Compound & Case & Method & Result \\
\hline
an isolated pair of neutral Tc and Re atoms & lowest electronic state found, spin-unrestricted & scalar-relativistic r2SCAN & number of unpaired electrons (n$_α$ − n$_β$) at r = 0.35 Å 2; number of unpaired electrons (n$_α$ − n$_β$) at r = 0.45 Å 4; number of unpaired electrons (n$_α$ − n$_β$) at r = 0.5 Å 4; number of unpaired electrons (n$_α$ − n$_β$) at r = 0.6 Å 4; number of unpaired electrons (n$_α$ − n$_β$) at r = 0.7 Å 4; number of unpaired electrons (n$_α$ − n$_β$) at r = 1 Å 2 \\
an isolated pair of neutral Os and Ir atoms & lowest electronic state found, spin-unrestricted & scalar-relativistic r2SCAN & number of unpaired electrons (n$_α$ − n$_β$) at r = 1.6 Å 1; number of unpaired electrons (n$_α$ − n$_β$) at r = 1.8 Å 3; number of unpaired electrons (n$_α$ − n$_β$) at r = 2 Å 5 \\